formula, space group, system, method, remark, result
Al(N(CH3)2)2(iPr-amd) adsorbed on Al/Cu-terminated θ-CuAl2(101), -, "iPr-amd: N,N'-diisopropylacetamidinate", rev-vdW-DF2, this method missed its lab check on binding energies, Gibbs free energy change on adsorption (harmonic) at 200 °C and 10 Pa -0.13 eV; Gibbs free energy change on adsorption (harmonic) at 300 °C and 10 Pa 0.24 eV; Gibbs free energy change on adsorption (harmonic) at 400 °C and 10 Pa 0.61 eV
amorphous oxide of Ga and Zn in the atomic ratio 1:1, -, "O atom (bonded to 1 Ga and 2 Zn at 1.81 to 1.99 Å), quenched sample no. 6, free of defects", r²SCAN with semicore states, such values missed their lab check; a learned potential made the glass, C_Q(¹⁷O) 5.12 MHz
GaN, -, "manganese–boron complex (Mn(Ga)–B(Ga)), charge +1, C1 symmetry, local vibrational mode: the highest of 10", HSE06 at r²SCAN's lattice, may lie within the host's longitudinal optical band, harmonic vibrational frequency 780 cm⁻¹
cubic BAs, #216, "antimony on the boron site, μ_tot(q = +1) = 1 μB, μ_tot(q = 0) = 0 μB", r2SCAN, such energies were too low in their lab check, "vertical emission energy for radiative capture of an electron by the defect in charge state +1 0.29 eV; vertical photoionization energy for electron emission from charge state 0 0.51 eV; E_em for hole capture at q = 0 (vertical, if radiative) 0.87 eV; vertical optical ionization energy, hole to the valence band, initial charge state +1 1.08 eV"
Rh, #225, "random substitution of rhodium by niobium, N_defects/N_sites = 2.9/100", PBEsol, -, crystallographic density D_x 12.6 g cm⁻³; volume change relative to the perfect crystal with the same number of lattice sites (uncertainty at least 0.5 percentage points) 0.9 %
"Ge(110), with one H on each top Ge atom", -, "etch step Cl2(g) → Cl (on a further H) + Cl (on the site's own Ge and its neighbour Ge), with the surface's Ge-Ge (the named bond) and Ge-Ge and Ge-H parted, which frees HCl (the first reaction of Cl2 near the Ge-Ge back bond of (*Ge)(*GeH)GeCl2; once the site has reacted with 1 HCl), 1.36 nm² cell", transition-state theory on r²SCAN+rVV10, this method missed its lab check on barriers; a lower path may exist; another bond may react more easily, "log10 of the rate of passing over the activation barrier in s⁻¹ per available site, gas reactant at 1 Torr, 25 °C 1.8; log10 of the rate of passing over the activation barrier in s⁻¹ per available site, gas reactant at 1 Torr, 250 °C 2.2; log10 of the rate of passing over the activation barrier in s⁻¹ per available site, gas reactant at 1 Torr, 600 °C 2.5; log10 of the surface reaction rate constant in s⁻¹ at 25 °C, from the adsorbed state 7.3; log10 of the surface reaction rate constant in s⁻¹ at 250 °C, from the adsorbed state 9.5; log10 of the surface reaction rate constant in s⁻¹ at 600 °C, from the adsorbed state 10.6"
hydrolytic Si–N scission mediated by aqueous H3PO4 in a Si(NHSiH3)2F-NHSiH3 cluster representing silicon nitride, -, "3 additional explicit water molecules, 1 M etchant, associative mechanism", ωB97M-V/SMD//B3LYP-D4, this method missed its lab check; ωB97M-V's Si-N barriers are far below those from measured etch rates, ΔE‡_elec(gas) contribution to ΔG‡ (25 °C) 137.2 kJ/mol; continuum solvation term of the activation Gibbs energy ΔG‡ at 25 °C -46.3 kJ/mol; ZPE correction to the activation free energy at 25 °C -18.3 kJ/mol; thermal enthalpy component of the free energy barrier at 25 °C 3.7 kJ/mol; entropic barrier −TΔS‡ at 25 °C -12.7 kJ/mol
a-InGaZnO (In:Ga:Zn = 2:1:1), -, "In atom (bonded to 5 O; 3.61 Å from the defect) at an O vacancy holding one H (charge -1; as H on metal; the missing O was bonded to 1 In, 1 Ga and 1 Zn; nearest metals Ga at 1.5 Å, In at 1.8 Å, Zn at 2.1 Å, In at 3.6 Å and In at 3.6 Å)", LAK on r²SCAN geometries, "such values missed their lab check, which had only other elements; a learned potential made the glass; it may ionize in a larger cell; metals trap two of the electrons, and in HSE06 such forms are almost never as stable as charge +1", ¹¹⁵In quadrupole coupling C_Q (eQV_zz/h) 303 MHz
(0001) face of β-Si3N4 carrying 6.0 Si–H and 6.0 NH per nm², -, "etch step (*N)2(*NH)SiH + HF(g) → (*N)2(*NH)SiF + H2(g) (HF replacing H), simulation cell of 1.50 nm²", transition-state theory on RPBE//r²SCAN+rVV10, r2SCAN+rVV10 missed its lab check on barriers, "log₁₀[r(1 Torr, 25 °C)/s⁻¹] for reaction from the gas phase (r per free site) -20.9; log₁₀[r(1 Torr, 250 °C)/s⁻¹] for reaction from the gas phase (r per free site) -10.8; log₁₀[r(1 Torr, 600 °C)/s⁻¹] for reaction from the gas phase (r per free site) -5.3"
ligand exchange [TiO(C2H3O2)(OH)3(H2O)]²⁻ + C2H4O2 → [TiO(C2H3O2)2(OH)2]²⁻ + 2 H2O in water, -, "ligand, in any protonation state: acetate", ωB97M-V/SMD//B3LYP-D4 with no outer waters, "not checked against measurements, and ωB97M-V/SMD's mean absolute error on binding constants is 9.3 log units", log K at 25 °C 8.2; ΔG° of reaction at 25 °C -47.0 kJ/mol
gaseous LaCl3(NH3), -, name: amminetrichlorolanthanum, binary-encounter-Bethe (BEB) theory on G0W0 levels//ωB97X-D3(BJ), not checked against measurements, total ionization cross section at an incident electron energy of 100 eV 18.5 Å²; total ionization cross section at an incident electron energy of 200 eV 14.2 Å²; total ionization cross section at an incident electron energy of 500 eV 8.08 Å²; total ionization cross section at an incident electron energy of 1000 eV 4.84 Å²
c-In2O3, -, "aluminum–aluminum complex (Al(In)–Al(In)), charge +1, spin 1/2, on the In site with 6 O at a mean 2.18 Å and the In site with 6 O at a mean 2.19 Å, about C1 symmetry, nucleus: Al with 5 O at 1.84 to 1.95 Å, part of the defect, 2.85 Å from the atom with the most spin", HSE06, the isotropic part lacks core polarization, aluminum-27 A-tensor principal value closest to zero -1.92 MHz; aluminum-27 A-tensor principal value ranked second by magnitude -3.46 MHz; largest-magnitude principal value of the ²⁷Al hyperfine tensor -3.50 MHz